Computed values

HSE06-D3(BJ)//r2SCAN+rVV10 gives the etch step (*Ge)(*GeH)2Ge• + FNO(g) → (*Ge)(*GeH)2GeF + NO(g) (the dangling bond taking F from FNO) on (110) surface of germanium with every outermost atom terminated by a single hydrogen atom (supercell cross-section 1.36 nm²) (remark: not checked against measurements) a reaction energy from separated reactants to separated products of -2.10 eV, an energy of the adsorbed products relative to the separated reactants of -2.22 eV and a desorption energy E_des of the volatile product of 0.12 eV.
RPBE//rev-vdW-DF2 gives N2O* → NO* + N* on Cp-precovered Ir(111) (1.9 Cp/nm²) (cell cross-section 1.61 nm^2) (remark: not checked against measurements; the layer rearranges into a lower form than its reference; the layer has a lower arrangement that the search missed) a reaction energy with each species adsorbed separately of -0.92 eV.
rev-vdW-DF2 predicts that H atom transfer from adsorbed C2H5 to the Si-terminated Mo5Si3(110) surface, leaving C2H4* (remark: not checked against measurements) has a reaction energy with each species adsorbed separately of -0.35 eV.
r2SCAN+rVV10 predicts that the reaction GeH3* → GeH2* + H* (decomposition of an adsorbed fragment; the group's H moves to a surface Si atom that is three or more bonds from its site, and its Ge atom bonds to a surface Si atom that is bonded to its site) at the two atoms of one dimer (Si-GeH3 and Si-H) on otherwise clean Si(001)-2×1 under −1.5% in-plane strain (periodic surface cell, 2.29 nm²) (remark: not checked against measurements) has a reaction energy to the product at the most stable site found of -1.07 eV.
r2SCAN+rVV10//rev-vdW-DF2 predicts that the reaction CuH* + H* → Cu* + H2* on Al/Cu-terminated θ-CuAl2(101) (remark: this method puts whole depositions too far uphill) has a reaction energy with each species adsorbed separately of 0.56 eV.
RPBE//rev-vdW-DF2 predicts that the reaction Ru(Me-amd)2* → Ru(CH3NC(CH3)NCH2)(Me-amd)* + H* on Al/Ru-terminated RuAl(110) (Me-amd: N,N'-dimethylacetamidinate) (remark: this method puts whole depositions too far uphill) has a reaction energy with each species adsorbed separately of -0.19 eV.
r2SCAN+rVV10//rev-vdW-DF2 gives the reaction Al(C2H5)2(acac)* → Al(C2H5)2* + acac* on Al-terminated Ni2Al3(10-11) (acac: acetylacetonate) (remark: this method puts whole depositions too far uphill) a reaction energy with each species adsorbed separately of 0.38 eV.
optB88-vdW//rev-vdW-DF2 predicts that H2O* dissociation to OH* + H* on O/Rh(211) with 7.5 O atoms/nm² (cell cross-section 1.07 nm^2) (remark: not checked against measurements) has a reaction energy with each species adsorbed separately of 0.21 eV.
optB88-vdW//rev-vdW-DF2 predicts that the reaction Mo(C6H6)2* + O* → Mo(cyclo[CCHCHCHCHCH])(C6H6)* + OH* on Mo(111) (remark: this method puts whole depositions too far uphill; an adsorbate's ring lies on the surface, and has nearly left its metal) has a reaction energy with each species adsorbed separately of -3.15 eV.
r2SCAN+rVV10 predicts that the reaction Si-O + CH3OH → Si-OCH3 + H-O of one molecule with one Si-O bond in carbon-bridged OSG (SiCOH) with bridging CH2:O = 1:3 (model Si32C16O48H32) (one representative site, d(Si–O) = 1.62 Å, ∠Si–O–Si = 128°, attacked Si bound to 4 O, leaving O to 2 Si) (remark: this method missed its lab check on reaction energies; the glass is a bond-switching model) has a reaction energy relative to the gas-phase molecule and the pristine glass (negative = exothermic) of 1.11 eV.
rev-vdW-DF2 on r2SCAN+rVV10 geometries gives the reaction As-Se + HCl → As-Cl + H-Se of one molecule with one As-Se bond in As2Se3 with an amorphous structure (at one 2.4 Å bond picked as typical, with the attacked As bonded to 3 Se, and the leaving Se to 1 Se and 1 As at an angle of 97° to the bond) (remark: the same calculation in r2SCAN+rVV10 missed its lab check on reaction energies; a learned potential made the glass; includes a lasting rearrangement of the glass) a reaction energy relative to the gas-phase molecule and the pristine glass (negative = exothermic) of 0.22 eV.
HSE06-D3(BJ)//r2SCAN+rVV10 predicts that the ligand transfer O* + SOBr2 → O-SOBr* + Br*, which hands Br to a top Mg atom (originally bonded to 5 O) on clean MgO(100) (1.41 nm^2 surface supercell) (remark: not checked against measurements; the ligand ends on another atom) has a reaction energy with the separated reactants as the zero of energy of -1.82 eV.
r2SCAN+rVV10 gives the reaction O-H* + O-WF5* → (O)2WF4* + HF (later ligand exchange; following O-H* + WF6 → O-WF5* + HF; the grafted W is bonded to two O of the surface) on hydroxylated monoclinic HfO2(-111), with 2.3 terminal OH and 2.3 bridging OH per nm² (1.31 nm² cell) (remark: not checked against measurements) a reaction energy ΔE with the products at infinite separation of 2.09 eV, an E_adsorbed products − E_reactants, before desorption of 1.38 eV and a desorption energy of the gaseous byproduct of 0.70 eV.
rev-vdW-DF2 predicts that the reaction Ti(Cp)* → Ti* + (Cp)* on Si/Ti-terminated Ti5Si3(0001) (remark: this method puts whole depositions too far uphill; the program warned about an electronic state) has a reaction energy with each species adsorbed separately of 0.49 eV.
RPBE//rev-vdW-DF2 gives the dissociation of adsorbed CHCN into adsorbed CH and CN on the Al-terminated NiAl(100) surface (remark: not checked against measurements) a reaction energy with each species adsorbed separately of 0.26 eV.
RPBE//rev-vdW-DF2 gives the reaction HfCp2Cl2* → HfCpCl2* + (Cp)* on Hf/N-terminated HfN(100) (remark: this method puts whole depositions too far uphill) a reaction energy with each species adsorbed separately of -0.56 eV.